crystal, case, functional, remark, result
Ga₂O₃ in the amorphous phase, "O atom (bonded to 3 Ga; 3.39 Å from the defect) at interstitial H (charge +1; as a hydroxyl; nearest metals Ga at 2.5 Å, Ga at 2.5 Å, Ga at 2.7 Å, Ga at 2.9 Å and Ga at 3.1 Å)", r²SCAN, such values missed their lab check; a learned potential made the glass, quadrupole coupling C_Q of ¹⁷O 5.69 MHz; field-gradient asymmetry η 0.43
wurtzite Al₀.₈₆Sc₀.₁₄N(0001) sandwiched between short-circuited W-terminated WN(0001) electrodes, "single-domain ordered alloy film of 8 cation planes, less abundant cation in zigzag chains, atomically sharp contacts to NiAs-type WN strained to the film", spin-polarized r²SCAN+rVV10 on geometries relaxed without spin, the same calculation in r2SCAN+rVV10 missed its lab check; includes any change in the interface's bonding, change in the electron barrier on polarization switching (pointing away from the electrode minus toward it) -0.75 eV